{"compound": "gas-phase ion-pair formation e⁻ + ZrH(iPr)3 → ZrH(iPr)2⁺ (rearranged) + iPr⁻ + e⁻", "method": "ωB97M-V//ωB97X-D3(BJ)", "remark": "not checked against measurements", "thermochemical onset at 0 K [eV]": 8.24}
{"compound": "gas-phase dissociative ionization e⁻ + Rh(NMe2) → Rh + NMe2⁺ (rearranged) + 2 e⁻", "method": "r2SCAN-D4//ωB97X-D3(BJ)", "remark": "not checked against measurements; a ground state's spin is unsure; an atom's spin-orbit lowering may be too small", "thermochemical onset at 0 K [eV]": 8.24}
{"compound": "gas-phase ion-pair formation e⁻ + TeMePh → TeMe⁻ + Ph⁺ + e⁻", "method": "ωB97M-V//ωB97X-D3(BJ)", "remark": "not checked against measurements", "thermochemical onset at 0 K [eV]": 9.10}
{"compound": "gas-phase dissociative ionization e⁻ + WHEt5 → WHEt4 + C2H5⁺ + 2 e⁻", "method": "ωB97M-V//ωB97X-D3(BJ)", "remark": "not checked against measurements", "thermochemical onset at 0 K [eV]": 9.49}
{"compound": "gas-phase dissociative electron attachment e⁻ + CoCp(thf) → Co(thf) + Cp⁻", "system": "thf: tetrahydrofuran", "method": "PBE0-D3(BJ)//ωB97X-D3(BJ)", "remark": "not checked against measurements", "thermochemical onset at 0 K [eV]": 1.55}
{"compound": "gas-phase ion-pair formation e⁻ + TiF2(NMe2)2 → TiF2(NMe2)⁻ + NMe2⁺ (rearranged) + e⁻", "method": "ωB97M-V//ωB97X-D3(BJ)", "remark": "not checked against measurements; a ground state's spin is unsure", "thermochemical onset at 0 K [eV]": 8.26}
{"compound": "the gas-phase dissociative ionization e⁻ + CoCp(CO)(NCMe) → CoCp(CO)⁺ + MeCN + 2 e⁻", "system": "NCMe: acetonitrile", "method": "B2GP-PLYP-D3(BJ)//ωB97X-D3(BJ)", "remark": "not checked against measurements; a ground state's spin is unsure", "thermochemical onset at 0 K [eV]": 9.01}
{"compound": "the gas-phase dissociative electron attachment e⁻ + LaCl2(NHtBu) → LaCl2 + NHtBu⁻", "method": "ωB97M-V//ωB97X-D3(BJ)", "remark": "not checked against measurements", "thermochemical onset at 0 K [eV]": 3.36}
{"compound": "gas-phase dissociative ionization e⁻ + YCp2Br → YCp2 + Br⁺ + 2 e⁻", "method": "PBE0-D3(BJ)//ωB97X-D3(BJ)", "remark": "not checked against measurements", "thermochemical onset at 0 K [eV]": 16.62}
{"compound": "gas-phase dissociative electron attachment e⁻ + VCl3(OEt) → VCl3 + OEt⁻", "method": "CCSD(T)//ωB97X-D3(BJ)", "remark": "not checked against measurements; some of this molecule's thresholds have a large triples correction", "thermochemical onset at 0 K [eV]": 1.96}
{"compound": "gas-phase dissociative electron attachment e⁻ + SnCl2(NMe3) → SnCl(NMe3)⁻ (as loosely held pieces) + Cl", "method": "CCSD(T)//ωB97X-D3(BJ)", "remark": "not checked against measurements", "thermochemical onset at 0 K [eV]": 3.54}
{"compound": "the gas-phase dissociative ionization e⁻ + Zr(tBu)(OMe)3 → Zr(OMe)3 + tBu⁺ + 2 e⁻", "method": "B2GP-PLYP-D3(BJ)//ωB97X-D3(BJ)", "remark": "not checked against measurements", "thermochemical onset at 0 K [eV]": 9.38}
{"compound": "the gas-phase dissociative electron attachment e⁻ + Pt(CO)3(py) → Pt(CO)3⁻ + pyridine", "system": "py: pyridine", "method": "PBE0-D3(BJ)//ωB97X-D3(BJ)", "remark": "not checked against measurements", "thermochemical onset at 0 K [eV]": -1.08}
{"compound": "gas-phase dissociative electron attachment e⁻ + P(SMe)3 → P(SMe)2 + SMe⁻", "method": "ωB97M-V//ωB97X-D3(BJ)", "remark": "not checked against measurements", "thermochemical onset at 0 K [eV]": 0.83}
{"compound": "gas-phase dissociative electron attachment e⁻ + Mo(CO)(NH3) → Mo(NH3)⁻ (as loosely held pieces) + CO", "method": "B2GP-PLYP-D3(BJ)//ωB97X-D3(BJ)", "remark": "not checked against measurements", "thermochemical onset at 0 K [eV]": 0.84}
{"compound": "gas-phase dissociative ionization e⁻ + Ti(vinyl)(NMe2)3 → Ti(vinyl)(NMe2)2 + NMe2⁺ (rearranged) + 2 e⁻", "method": "PBE0-D3(BJ)//ωB97X-D3(BJ)", "remark": "not checked against measurements", "thermochemical onset at 0 K [eV]": 9.19}